First-principles data

| Compound | Symmetry | System | Theory | Remark | Result |
|---|---|---|---|---|---|
| IrSi | Pnma | Ir migration by the vacancy mechanism, self-diffusion, axes b < a < c, rich limits set by the pure elements or spontaneous vacancies, ignoring other compounds | RPBE on r2SCAN geometries | the same calculation in r2SCAN missed its lab check; an upper bound; diffusion in real samples may be far faster | activation energy for diffusion including vacancy formation in the iridium-rich limit 4.30 eV; activation energy for diffusion including vacancy formation in the silicon-rich limit 2.97 eV |
| Si-Si bond cleavage in SiH(SiH3)2-SiH3 (a cluster model of silicon) by HF2⁻ in aqueous solution | - | associative path, 1 extra explicit water, 1 M etchant | DLPNO-CCSD(T)/CBS//B3LYP-D4 plus ωB97M-V/SMD solvation | this method missed its lab check; no saddle was found, so a constrained structure stands in for it; with so few waters the separated reactants lie too high, so the etchant seems too reactive | relative Gibbs energy of TS2 (Si-Si cleavage, 25 °C, separated reactants = 0) 125.9 kJ/mol |
| (101) surface of low cristobalite (SiO2) carrying 2.4 Me3SiO and 2.4 OH groups per nm² | - | band of the symmetric C-H stretch of CH3 bonded to Si (the lower in wavenumber of 2 such; one mode per cell) at the reacting site after the step O-H* + HfCl4 → O-HfCl3* + HCl, A_cell = 1.6 nm² | DFT (PBEsol) | not checked against measurements; one of several forms of this termination; the product may have lower forms; rough, from few k-points | total in-plane IR intensity per cell (both components added) 58 km/mol |
| fivefold site of GaF3(01-12) | - | reaction Ga(OH)3* → Ga vacancy + Ga(OH)3(g) at a top Ga atom (originally bonded to 5 F), A = 2.01 nm² per surface cell | HSE06-D3(BJ)//r2SCAN+rVV10 | not checked against measurements | E_des of the etch product 5.18 eV |